First-principles data

When C at a vacancy trap on the Si sublattice of Pd2Si (P-62m) (the lowest of the inequivalent Si sites, C next to 6 Pd) is calculated with DFT (r2SCAN), the Bader charge of C is -0.49 e and the Bader volume of C is 9.3 Å³.

We ran r2SCAN on r2SCAN+rVV10 geometries on a C atom (bonded to 3 H and C) of intact adsorbed EtOH on aminated monoclinic HfO2(001) (bridging NH2: 3.8 nm⁻², bridging OH: 3.8 nm⁻²) (coverage 0.95 per nm²) (remark: the surface is metastable, as it has a lower form) and found that its Bader charge of C (ground state) is -0.01 e, its Bader charge of C (with the core hole, counting its charge) is -1.14 e and its adsorbate's gain of Bader electrons with the core hole (which overstates the charge transfer) is 0.09.

We ran r2SCAN on r2SCAN+rVV10 geometries on a C atom (in C4H10O2Sb; bonded to 2 H, O and C; one of 2 alike) of the adsorbed product of the step Si-H* + Sb(OEt)3 → Si-Sb(OEt)2* + EtOH on Si(100)-(2×1), with one H on each dimer atom (coverage 0.85 per nm²) (remark: the product may have lower forms; less sure, as electrons probably drifted into a level that the hole pulls down) and found that its Bader charge of C (with the core hole, counting its charge) is -0.58 e and its adsorbate's gain of Bader electrons with the core hole (which overstates the charge transfer) is 0.21.

We ran r2SCAN on r2SCAN+rVV10 geometries on a C atom (in C2H5; bonded to 3 H and C) of reacted GaEt3 (split into C4H10Ga (on As) and C2H5 (on Ga)) on clean GaAs(110) (coverage 0.74 per nm²) (remark: other products may be lower) and found that its Bader charge of C (ground state) is 0.02 e, its Bader charge of C (with the core hole, counting its charge) is -1.11 e and its adsorbate's gain of Bader electrons with the core hole (which overstates the charge transfer) is 0.24.

When a C atom (in a molecule with no bond to the surface; bonded to 3 H and C) of intact adsorbed BuNH2 on α-cristobalite SiO2 (101) with a trimethylsiloxy grafting density of 2.4 nm⁻² and a surface OH density of 2.4 nm⁻² (coverage 0.61 per nm²) is calculated with r2SCAN on r2SCAN+rVV10 geometries (remark: one of several forms of this termination), the Bader charge of C (ground state) is -0.01 e, the Bader charge of C (with the core hole, counting its charge) is -1.12 e and the adsorbate's gain of Bader electrons with the core hole (which overstates the charge transfer) is 0.05.

When a C atom (in C5H8N2; bonded to 3 H and N; one of 2 alike) of reacted 1,3-dimethylimidazol-2-ylidene (turned into C5H8N2O (with O from the slab, with no bond to the surface)) on clean Cu2O(111) (coverage 0.81 per nm²) is calculated with r2SCAN on r2SCAN+rVV10 geometries (remark: another termination may be more stable; the surface is metastable, as it has a lower form; includes a rearrangement of the slab; other products may be lower), the Bader charge of C (ground state) is 0.37 e, the Bader charge of C (with the core hole, counting its charge) is -0.75 e and the adsorbate's gain of Bader electrons with the core hole (which overstates the charge transfer) is 0.15.

When a C atom (bonded to H and 2 C; C-C 1.38 to 1.39 Å; one of 2 alike) of intact adsorbed pyridine on bare GaN(10-10) (coverage 1.01 per nm²) is calculated with r2SCAN on r2SCAN+rVV10 geometries, the Bader charge of C (ground state) is 0.05 e.

When a C atom (in a molecule with no bond to the surface; bonded to O and Ru; one of 3 alike) of intact adsorbed tricarbonyl(1,3-cyclohexadiene)ruthenium on amorphous Al2O3 with 7.2 OH groups/nm² (coverage 0.90 per nm²) is calculated with r2SCAN on r2SCAN+rVV10 geometries (remark: one small patch, and a learned potential made the glass; the surface is metastable, as it has a lower form), the Bader charge of C (ground state) is 1.00 e, the Bader charge of C (with the core hole, counting its charge) is 0.44 e, the adsorbate's gain of Bader electrons with the core hole (which overstates the charge transfer) is 0.07 and the range of the initial-state C 1s shifts over the like atoms (highest less lowest) is 0.29 eV.

When a C atom (bonded to O and Ni) of intact adsorbed Ni(CO)4 on bare Cu(111) slab (coverage 1.14 per nm²) is calculated with r2SCAN on r2SCAN+rVV10 geometries, the Bader charge of C (ground state) is 1.07 e, the Bader charge of C (with the core hole, counting its charge) is 0.37 e and the adsorbate's gain of Bader electrons with the core hole (which overstates the charge transfer) is 1.01.

When a C atom (in CHF2; bonded to H and 2 F, and to O of the surface) of reacted CF2 (turned into CHF2 (with H from the slab, on O)) on (111) surface of TiN with a full oxygen overlayer where the next nitrogen layer would lie and hydrogen on every third oxygen atom (coverage 1.08 per nm²) is calculated with r2SCAN on r2SCAN+rVV10 geometries (remark: an idealized termination; other products may be lower), the Bader charge of C (ground state) is 1.75 e, the Bader charge of C (with the core hole, counting its charge) is 0.65 e and the adsorbate's gain of Bader electrons with the core hole (which overstates the charge transfer) is 0.98.

When a C atom (bonded to O and 2 C, and to O of the surface) of intact adsorbed acetylacetone (enol) on In2O3(111) (bixbyite, clean surface) (coverage 0.56 per nm²) is calculated with r2SCAN on r2SCAN+rVV10 geometries (remark: at best metastable, as a reacted form is lower), the Bader charge of C (ground state) is 0.90 e, the Bader charge of C (with the core hole, counting its charge) is -0.16 e and the adsorbate's gain of Bader electrons with the core hole (which overstates the charge transfer) is 0.63.

When a C atom (in C6H17N2OZr; bonded to 3 H and N; one of 2 alike) of the adsorbed product of the step O-Zr(NEtMe)3* + H2O → O-Zr(NEtMe)2(OH)* + HNEtMe (earlier: Zr(NEtMe)4 binds at O-H and loses NEtMe as HNEtMe) on La2O3(0001) (hexagonal, hydroxylated, 10.0 OH/nm²) (coverage 0.83 per nm²) is calculated with r2SCAN on r2SCAN+rVV10 geometries (remark: one of several forms of this termination; the surface is metastable, as it has a lower form; the product may have lower forms; a little less sure, as it converged slowly), the Bader charge of C (with the core hole, counting its charge) is -0.74 e and the adsorbate's gain of Bader electrons with the core hole (which overstates the charge transfer) is 0.16.

When Sc on Si's site next to vanadium (V, which isn't a vacancy) on Si's site in 4H-SiC (P63mc) (4H polytype, charge 0, on the Si site with 4 C at 1.88 to 1.89 Å and the Si site with 4 C at 1.89 to 1.90 Å, atom: C with 1 V at 1.83 Å, 2 Si at 1.87 Å and 1 Sc at 2.15 Å, 1.8 Å from the defect) is calculated with DFT (r2SCAN), the Bader charge of C (ground state) is -2.10 e and the change in the Bader charge of C (from the perfect crystal) is 0.63 e.

We ran r2SCAN on r2SCAN+rVV10 geometries on a C atom (in C4CrO4; bonded to O and Cr, and to 2 Ir of the surface) of reacted Cr(CO)6 (split into C4CrO4 (on Ir), CO2 (with O from the slab, with no bond to the surface) and CO (on Ir)) on (2×2)-O_fcc/Ir(111) at θ_O = 0.25 (coverage 0.98 per nm²) (remark: other products may be lower) and found that its Bader charge of C (ground state) is 0.65 e, its Bader charge of C (with the core hole, counting its charge) is -0.06 e and its adsorbate's gain of Bader electrons with the core hole (which overstates the charge transfer) is 1.00.

When a C atom (in C9H24HfN3; bonded to 3 H and N; 2.5 Å above the adsorbate-free surface's top heavy atom) of the adsorbed product of the step O-H* + Hf(NEtMe)4 → O-Hf(NEtMe)3* + HNEtMe on hydroxylated wurtzite ZnO(10-10), with 3.0 terminal OH, 3.0 bridging OH and 3.0 H2O per nm² (coverage 0.75 per nm²) is calculated with r2SCAN on r2SCAN+rVV10 geometries (remark: the product may have lower forms), the Bader charge of C (ground state) is 0.30 e, the Bader charge of C (with the core hole, counting its charge) is -0.74 e and the adsorbate's gain of Bader electrons with the core hole (which overstates the charge transfer) is 0.09.

We ran r2SCAN on r2SCAN+rVV10 geometries on a C atom (in C6H14N; bonded to H, N and 2 C; one of 2 alike) of the adsorbed product of the step SiH3(NiPr2) → SiH3* + NiPr2* on clean AlN(10-10) (coverage 1.08 per nm²) (remark: the product may have lower forms) and found that its Bader charge of C (ground state) is 0.34 e, its Bader charge of C (with the core hole, counting its charge) is -0.70 e, its adsorbate's gain of Bader electrons with the core hole (which overstates the charge transfer) is 0.17 and its range of the initial-state C 1s shifts over the like atoms (highest less lowest) is 0.12 eV.

We ran r2SCAN on r2SCAN+rVV10 geometries on a surface C atom (bonded to 3 C, and to Hf of the adsorbate; 0.1 Å above the adsorbate-free surface's top heavy atom) beside the adsorbed product of the step C-H* + Hf(NMe2)4 → C-Hf(NMe2)3* + HNMe2 on diamond(111):H with one H bonded to every top-layer C (coverage 1.14 per nm²) (remark: the product may have lower forms) and found that its Bader charge of C (ground state) is -0.40 e and its Bader charge of C (with the core hole, counting its charge) is -1.08 e.

We ran r2SCAN on r2SCAN+rVV10 geometries on a C atom (bonded to 2 H and 2 C; one of 2 alike) of intact adsorbed BuOH on bare Co(0001) slab (coverage 1.19 per nm²) (remark: the hole is probably overscreened in this small cell) and found that its Bader charge of C (with the core hole, counting its charge) is -1.10 e and its adsorbate's gain of Bader electrons with the core hole (which overstates the charge transfer) is 0.34.

We ran r2SCAN on r2SCAN+rVV10 geometries on a C atom (in a molecule with no bond to the surface; bonded to O and Co; one of 6 alike) of intact adsorbed dicobalt hexacarbonyl tert-butylacetylene on NH2- and NH-covered beta-phase Si3N4(0001) (6.0 and 6.0 per nm², respectively) (coverage 0.67 per nm²) and found that its Bader charge of C (ground state) is 1.00 e and its range of the initial-state C 1s shifts over the like atoms (highest less lowest) is 0.31 eV.

When a C atom (bonded to 3 H and N; one of 2 alike) of intact adsorbed SiMe3(NMe2) on bare InP(110) (coverage 0.68 per nm²) is calculated with r2SCAN on r2SCAN+rVV10 geometries, the Bader charge of C (ground state) is 0.33 e, the Bader charge of C (with the core hole, counting its charge) is -0.81 e, the adsorbate's gain of Bader electrons with the core hole (which overstates the charge transfer) is 0.16 and the range of the initial-state C 1s shifts over the like atoms (highest less lowest) is 0.11 eV.

We ran DFT (r2SCAN) on C in an interstitial position (C(i)) in VSi2 (P6222) (most stable site, C next to 4 Si and 4 V) and found that its Bader charge of C is -2.65 e and its Bader volume of C is 13.0 Å³.

When a C atom (in C5O5W; bonded to O and W; one of 5 alike) of the adsorbed product of the step W(CO)6 → W(CO)5* + CO* on bare Al(111) (coverage 0.91 per nm²) is calculated with r2SCAN on r2SCAN+rVV10 geometries (remark: the product may have lower forms), the Bader charge of C (ground state) is 0.74 e, the Bader charge of C (with the core hole, counting its charge) is 0.09 e and the adsorbate's gain of Bader electrons with the core hole (which overstates the charge transfer) is 0.95.

When a C atom (bonded to 2 H, N and C) of intact adsorbed BuNH2 on hydroxylated (001) surface of anatase TiO2 with 4.7 terminal OH groups per nm² (coverage 0.78 per nm²) is calculated with r2SCAN on r2SCAN+rVV10 geometries (remark: the real surface's full reconstruction is left out; at best metastable, as a reacted form is lower), the Bader charge of C (ground state) is 0.33 e, the Bader charge of C (with the core hole, counting its charge) is -0.75 e and the adsorbate's gain of Bader electrons with the core hole (which overstates the charge transfer) is 0.13.

When a C atom (in C16H41HfN4, which has no bond to the surface; bonded to 2 H, N and C; C-N 1.46 Å, C-C 1.53 Å; one of 5 alike) of reacted Hf(NEt2)4 (turned into C16H41HfN4 (with H from the slab, with no bond to the surface)) on Ru(0001) slab with H adatoms in threefold fcc sites at full monolayer coverage (coverage 0.63 per nm²) is calculated with r2SCAN on r2SCAN+rVV10 geometries (remark: other products may be lower; the hole is probably overscreened in this small cell; a charge-transfer final state, so the main line may lie higher), the Bader charge of C (with the core hole, counting its charge) is -0.73 e and the adsorbate's gain of Bader electrons with the core hole (which overstates the charge transfer) is 0.41.

We ran r2SCAN on r2SCAN+rVV10 geometries on a C atom (bonded to O and 2 C, and to Mo of the surface; one of 2 alike) of intact adsorbed 2,2,6,6-tetramethyl-3,5-heptanedione (enol) on bare Mo(110) slab (coverage 0.65 per nm²) and found that its Bader charge of C (ground state) is 0.28 e, its Bader charge of C (with the core hole, counting its charge) is -0.62 e, its adsorbate's gain of Bader electrons with the core hole (which overstates the charge transfer) is 0.85 and its range of the initial-state C 1s shifts over the like atoms (highest less lowest) is 0.17 eV.

We ran DFT (r2SCAN) on an excess carbon atom in a-Ta4N (in one cell, at the most stable site, with nearby atoms Ta 2.12, Ta 2.14, Ta 2.31, Ta 2.32, Ta 2.32, Ta 2.52 Å away) (remark: a learned potential made the glass) and found that its Bader charge of C is -1.89 e, its rough partial volume of C is 4.3 Å³ and its largest displacement of a host atom (one of Ta) is 0.64 Å.

When a C atom (bonded to 3 H and C; one of 6 alike) of intact adsorbed W(NtBu)2(NMe2)2 on uncovered, distorted (100) face of TaN in its cubic phase (coverage 0.65 per nm²) is calculated with r2SCAN on r2SCAN+rVV10 geometries (remark: the thin slab distorts; the surface is metastable, as it has a lower form; at best metastable, as a reacted form is lower; a bond of the surface opens; the hole is probably overscreened in this small cell; a charge-transfer final state, so the main line may lie higher), the Bader charge of C (with the core hole, counting its charge) is -1.10 e and the adsorbate's gain of Bader electrons with the core hole (which overstates the charge transfer) is 0.76.

When a C atom (bonded to H, 2 C and Zr; one of 5 alike) of intact adsorbed ZrCp(NMe2)3 on p(2×2) asymmetric-dimer reconstruction of clean Ge(100) (coverage 0.78 per nm²) is calculated with r2SCAN on r2SCAN+rVV10 geometries (remark: less sure, as electrons probably drifted into a level that the hole pulls down), the Bader charge of C (with the core hole, counting its charge) is -1.27 e and the adsorbate's gain of Bader electrons with the core hole (which overstates the charge transfer) is 0.28.

When a C atom (bonded to H, N and C, and to Si of the surface) of intact adsorbed pyrrole on clean NiSi(010) surface (indexed in Pnma with b as the shortest axis) (coverage 0.89 per nm²) is calculated with r2SCAN on r2SCAN+rVV10 geometries (remark: the thin slab distorts; the surface is metastable, as it has a lower form), the Bader charge of C (ground state) is -0.37 e, the Bader charge of C (with the core hole, counting its charge) is -0.93 e and the adsorbate's gain of Bader electrons with the core hole (which overstates the charge transfer) is 0.60.

When a C atom (in C8H13Pt; bonded to H and 2 C; C-C 1.37 to 1.42 Å) of reacted Pt(MeCp)Me3 (split into C8H13Pt (on Ge and Si) and CH3 (on Si)) on adsorbate-free (100) surface of Si0.5Ge0.5 with p(2×2)-ordered tilted dimers (coverage 0.82 per nm²) is calculated with r2SCAN on r2SCAN+rVV10 geometries (remark: one random arrangement of the alloy; other products may be lower; less sure, as electrons probably drifted into a level that the hole pulls down), the Bader charge of C (with the core hole, counting its charge) is -1.25 e and the adsorbate's gain of Bader electrons with the core hole (which overstates the charge transfer) is 0.33.

When a C atom (bonded to O and Mo, and to O of the surface) of intact adsorbed Mo(CO)6 on clean MgO(100) (coverage 0.71 per nm²) is calculated with r2SCAN on r2SCAN+rVV10 geometries (remark: a bond of the surface opens; less sure, as electrons probably drifted into a level that the hole pulls down), the Bader charge of C (with the core hole, counting its charge) is 0.31 e and the adsorbate's gain of Bader electrons with the core hole (which overstates the charge transfer) is 0.83.

When a C atom (bonded to O and 2 C, and to N of the surface) of intact adsorbed acetone on amorphous Si2N2O surface with NH2, OH and NH densities of 1.7, 3.4 and 3.4 nm⁻², respectively (coverage 0.85 per nm²) is calculated with r2SCAN on r2SCAN+rVV10 geometries (remark: one small patch, and a learned potential made the glass; the surface is metastable, as it has a lower form), the Bader charge of C (ground state) is 0.84 e, the Bader charge of C (with the core hole, counting its charge) is -0.28 e and the adsorbate's gain of Bader electrons with the core hole (which overstates the charge transfer) is 0.63.